Q: What does rev-vdW-DF2 give for the elementary step SiI2N(C(CH3)(NCH(CH3)2))(CH(CH3)2)* → SiIN(C(CH3)(NCH(CH3)2))(CH(CH3)2)* + I* over NiSi2(111) with Si termination (remark: not checked against measurements)?
A: The ΔE of reaction with adsorbates at infinite separation is -0.60 eV.

Task: estimate the LAK on r²SCAN geometries result for an O atom (bonded to 2 In and 2 Zn; 3.41 Å from the defect) at an O vacancy (charge 0; the missing O was bonded to 1 In and 3 Zn; nearest metals In at 1.5 Å, Zn at 1.8 Å, Zn at 1.9 Å, Zn at 2.6 Å and Zn at 3.0 Å) in amorphous In-Ga-Zn oxide (In:Ga:Zn = 5:1:6) (remark: such values missed their lab check; a learned potential made the glass).
Answer: C_Q (e²qQ/h) of ¹⁷O 0.82 MHz